{"compound": "HfZrSeS5", "space_group": "Pm", "method": "DD-r²SCANH", "calculated band gap [eV]": 1.97}
{"compound": "InAl2NSb2", "space_group": "Cm", "system": "on the lattice of InGa2NSb2", "method": "DFT-r2SCAN", "calculated band gap [eV]": 0.00}
{"compound": "Sc3SbO3", "space_group": "C2/m", "method": "HISS", "calculated band gap [eV]": 0.00}
{"compound": "Mg3Nb2O8", "space_group": "C2/m", "method": "DFT-PBEsol", "calculated band gap [eV]": 4.36}